Computed values

* ordered CaSn0.5Si0.5P2 (I-4): SOGGA11 (remark: doubtful: it relaxed to a cell whose proportions differ from the given one's by over 8%) hole effective mass (harmonic mean over directions) 0.357 mₑ
* Co1 Cu1 Ir1 W1 (F-43m), P = 6 GPa: PBEsol length of lattice vector a 5.891 angstrom, ρ_calc 16.20 g/cm³, average nearest-neighbor distance 2.551 angstrom, shortest Ir nearest-neighbour distance 2.551 angstrom, longest Ir–neighbour distance in the first coordination sphere 2.551 angstrom, change in cell volume -1.997 %
* Mo4Cr3WMn4Mg4 (P-43m): PBEsol (remark: doubtful) net spin moment 0.7 Bohr magnetons per atom
* C3H5N9 (P-1), P = 1.5 GPa: r2SCAN+D3(BJ) (remark: doubtful) hole effective mass (harmonic mean over directions) 4.765 mₑ
* ordered LiIn0.5Al0.5S0.5Se1.5 (P1): PBE0 theoretical direct gap E_g,dir 4.030 eV, median photon energy hν for optical transitions 7.686 eV
* Cu3 F1 O4 S1 (P-43m): r2SCAN density of electronic states g(E) within roughly 0.2 eV on either side of the Fermi level 0.549 states/eV per atom
* As1 Au1 C2 Hf4 (P-6m2): PET-OMat-S (machine-learned potential) G_Hill 77.96 GPa, VRH Young's modulus 201.7 GPa, C11 255.6 GPa, C12 98.07 GPa, C13 121.9 GPa, C33 277.7 GPa
* ordered SrHf0.5Ti0.5Se3 (P4mm), P = 0.5 GPa: r2SCAN-L density of electronic states g(E) within roughly 0.2 eV on either side of the Fermi level 0.161 states/eV per atom
* C28 F14 O6 (P2_1/c): MS-PBEl theoretical direct gap E_g,dir 1.100 eV
* Hf1 Sb1 V1 (I4/mmm), +1% biaxial strain in (110), no Poisson relaxation: vdW-DF-cx density of electronic states g(E) within roughly 0.2 eV on either side of the Fermi level 0.584 states/eV per atom
* Mn4 Nb5 Ru1 (P4/mmm), ε_biax = +3% in the (001) plane: r2SCAN (remark: doubtful: the average over energy may be far from the value at the Fermi level itself, and can even change the other way) density of electronic states g(E) within roughly 0.2 eV on either side of the Fermi level 0.441 states/eV per atom
* Pb4H6Cl10Si4 (P-1), -1.2% uniaxial strain along [100]: HSE06+D3(BJ) (remark: doubtful) hole effective mass (harmonic mean over directions) 5.110 mₑ
* C2 Mo1 Zr2 (P4/mbm): PBEsol enthalpy of formation -0.4 eV/atom
* Co1 Fe1 Mn1 (Pnma): MACE-MPA-0 (machine-learned potential) V/N 11 Å3/atom
* C6H2Cl2O4 (P21/c), +2% biaxial strain in the (001) plane, other dimensions held: r2SCAN+D3(BJ) electron effective mass m* 3.60 mₑ
* ordered Ti0.5Zr0.5WC2 (P2/m): optB88-vdW density of electronic states g(E) within roughly 0.2 eV on either side of the Fermi level 0.309 states/eV per atom